When orthorhombic ZnHOF in Pmn2_1 is calculated with DFT-HSE06 (remark: doubtful: it includes the strain energy of another functional's geometry), the formation energy is -1.74 eV per atom.

When hexagonal MoNiSn in P6_3/mmc is calculated with DFT-HSE06 (remark: doubtful: it includes the strain energy of another functional's geometry), the formation energy is 0.11 eV per atom.

When rhombohedral BaSrBiAsO6 in R3 is calculated with DFT-r2SCAN, the formation energy is -2.11 eV per atom.

When tetragonal WPt3Cu2 in P4/mmm is calculated with PET-OMAD-S (machine-learned potential), the formation energy is -0.21 eV per atom.

We ran DFT-HSE06 on monoclinic TaW3 in P2/m (remark: doubtful: it includes the strain energy of another functional's geometry) and found that its formation energy is -0.08 eV per atom.

We ran PET-OMat-S (machine-learned potential) on hexagonal YTeH in P6_3/mmc and found that its formation energy is -1.13 eV per atom.

When AgHg2BS4 in Pmn21 is calculated with DFT (LDA) (remark: doubtful: it includes the strain energy of another functional's geometry), the formation energy is -0.29 eV per atom.

When Cs4Sr4AsPBi2 in I4mm is calculated with DFT-r2SCAN, the formation energy is -0.92 eV per atom.

When tetragonal InZr6Al in P4/mmm is calculated with DFT-HSE06, the formation energy is -0.28 eV per atom.

We ran mBEEF on hexagonal Au3Cu2In in P-6m2 (remark: doubtful: it includes the strain energy of another functional's geometry) and found that its formation energy is 0.06 eV per atom.

When rhombohedral LaCu2Si in R-3m is calculated with DFT-PBEsol, the formation energy is -0.42 eV per atom.

When FrLaO2 in P63/mmc is calculated with DFT-PBEsol, the formation energy is -2.56 eV per atom.

When tetragonal MgSO4 in I-4 is calculated with MACE-MPA-0+D3(BJ) (machine-learned potential), the formation energy is -2.13 eV per atom. Measurements on MgSO4 (phase not stated) find a formation enthalpy of -1278 kJ/mol (298 K).

We ran DFT (LDA) on MnNi7 in Fm-3m and found that its formation energy is 0.00 eV per atom.

We ran MS-PBEl on tetragonal K4OI2 in I4/mmm and found that its formation energy is -1.36 eV per atom.

We ran GAM on BeCd2HgTe4 in I-42m and found that its formation energy is -0.15 eV per atom.